DFT results

Within HSE06 hybrid DFT, Ge3Si3C2 (Pm) (+0.5% biaxial strain in the (001) plane) is found to have a calculated VBM–CBM gap of 0.0 eV.
Within r2SCAN meta-GGA, CdS2Sn (R-3m) (external pressure of 1.5 GPa) is found to have a calculated VBM–CBM gap of 0.4 eV.
Fe2BiSbO8 (Immm) was studied in DFT (PBEsol) (remark: doubtful: the gap is so narrow that the bands may be crossed or inverted), where its calculated VBM–CBM gap equals 0.0 eV.
Within HSE06 hybrid DFT, Ge3AsO4F3 (R3) (at 4 GPa) is found to have a calculated VBM–CBM gap of 4.8 eV.
Ba2Bi2O5 (Ima2) (biaxial ε_∥ = -3%, (001) plane) was studied in TASK, where its calculated VBM–CBM gap equals 2.7 eV.
Within DFT (PBEsol), ordered Mg0.5Cd0.5TlF3 (P4/mmm) (external pressure of 6 GPa) is found to have a calculated VBM–CBM gap of 3.1 eV.
Within v2-sregTM, CaO6Sr5 (C2/m) (biaxial ε_∥ = -1%, (010) plane) is found to have a calculated VBM–CBM gap of 3.2 eV.
InAl4NSb4 (I-4) (at 1 GPa) was studied in BLYP+D3, where its calculated VBM–CBM gap equals 0.3 eV.